Task: estimate the HSE06 ΔSCF on r2SCAN geometries result for the Al<sub>Hf</sub>-Lu<sub>Hf</sub> complex in baddeleyite-type HfO<sub>2</sub> (charge -2, atom: Lu with 7 O at 2.14 to 2.41 Å, part of the defect) (remark: such values missed their lab check, which had only other elements).
Answer: Lu 4d binding energy minus that of lutetium substituting for hafnium in charge state -1 0.03 eV